Simulation summary

Crystal & Symmetry & Functional & Remark & Energy relative to the composition-weighted average of Li₂MgZnAs₂ and Li₂MgCdAs₂ in their P-4m2 forms [meV/atom] \\
\hline
Li4Mg2ZnCdAs4 & I-42m & LDA (VWN) & doubtful: it includes the strain energy of another functional's geometry & -0.875 \\